Task: estimate the DFT (r2SCAN) result for O-doped GaAs (F-43m, 6.25% of As sites substituted, 1.4×10²¹ cm⁻³) (neutral dopants in a periodic supercell, lattice constants fixed at the undoped r2SCAN values, -43m site symmetry) (remark: not checked against measurements).
Answer: average bond length around O 2.166 Å, O offset from the regular lattice position 0.00 Å and mean nearest-neighbour distance at the substitution site in the pristine host 2.454 Å